First-principles data

We ran vdW-DF3-opt1 on W2O3 (R-3c) and found that its volume is 10.6 Å³/atom.
We ran WC on PbBaSO6 (P312) and found that its lowest optical phonon at the zone centre (negative if imaginary) is 64.67 cm⁻¹.
We ran PET-OMAD-S (machine-learned potential) on Mg2CdHgS2Se2 (Pmm2) and found that its volume is 25.4 Å³/atom.
When ZnCdZrSc (P4mm) is calculated with MACE-MPA-0 (machine-learned potential), the volume is 20.3 Å³/atom.
We ran HISS on Cu2BaSiS4 (I-42m) and found that its computed band gap is 2.87 eV.
When SnSrS3 (R-3c) is calculated with PBEsol+D3, the volume is 23.8 Å³/atom.
When C49-TiSi2 (-1% equibiaxial strain in (100)) is calculated with AM05, the computed band gap is 0.00 eV. Measurements on unstrained TiSi2 (C49, Cmcm) find a band gap of 0 eV (metallic, no gap).
When Al5RhZr (P4/mmm) is calculated with HISS (remark: without LO-TO splitting), the highest zone-center phonon frequency is 363 cm-1.